Formula & Symmetry & System & Functional & Remark & Result \\
\hline
gaseous InCp⁻ & - & doublet, rearranged, anion of: (cyclopentadienyl)indium & ωB97X-D3(BJ) & more diffuse functions might bind the anion more; the ion is at best metastable & q_Hirshfeld(In) -0.31 e; Hirshfeld spin population ρ_spin(In) 0.86 \\
O vacancy near the amorphous HfO₂/amorphous InGa₃Zn₂O₈ interface & - & 0.9 Å into the amorphous HfO2 from interface 2, at a site bonded to 2 Hf + 1 Zn & r²SCAN & one site in one model; one charge is only metastable; not converged with the cell's size; the same calculation in HSE06 missed its lab check & +1/0 CTL referenced to the VBM of amorphous InGa₃Zn₂O₈ 2.01 eV \\
Ru(0001) slab with H adatoms in threefold fcc sites at full monolayer coverage & - & surface Ru atom (bonded to 2 H and 9 Ru, and to Sn of the adsorbate; 0.1 Å above the adsorbate-free surface's top heavy atom) beside reacted Sn(NMe2)4 (split into C6H18N3Sn (on Ru) and C2H7N (with H from the slab, with no bond to the surface)), coverage 0.99 per nm² & PBEsol ΔSCF on r²SCAN+rVV10 geometries & its lab check passed, but had no case like this; other products may be lower & Ru 3d5/2 core-level binding energy (CLBE, Fermi-level reference, aligned to one measured peak) 279.78 eV; Ru 3d5/2 binding energy shift relative to the substrate peak -0.21 eV \\
α-Al₂O₃ & #167 & Ga-H pair (Ga_Al–Hᵢ), charge +1, atom: Al with 6 O at 1.78 to 2.17 Å, 2.1 Å from the defect & r²SCAN & - & ground-state Bader charge of Al 2.52 e; change in Al Bader charge relative to the perfect crystal 0.00 e \\